Formula	Symmetry	Case	Theory	Result
BaIrCu2	R-3m	-	GGA-PBEsol	formation energy from the elements 0.00 eV per atom
Ti₂MnPt₂CuMg₂	P4̄m2	-	HSE	cell volume per atom 14.6 Å3/atom
BI₃	P6₃/m	6 GPa	TASK	direction-averaged hole mass mh (harmonic mean) 0.601 m_0
Li₂RuO₃	Immm	-	HSE	net spin moment 0.33 Bohr magnetons per atom